1. clean Au(100) surface after uptake of 23.8 H atoms/nm², surface area of 1.34 nm² per cell: r2SCAN+rVV10 (remark: a rebuilt layer, which a real surface needn't reach; from a provisional projection) arithmetic mean of the H-Au ICOHP over added H atoms bonded to 2 Au -2.08 eV, mean H-Au bond order (ICOBI) for added H bonded to 2 Au 0.27